Computed values

With DD-r2SCAN, we obtain for W on In's site next to Zn on Ga's site in InGaZnO4 (P2/m) (with its cations ordered, on the In site with 6 O neighbours at a mean 2.19 Å, net spin 0 μB at charge +2 and 1 μB at charge +1) (remark: such values missed their lab check) an emission bandwidth at 0 K for hole capture by a center of charge +1 of 0.37 eV.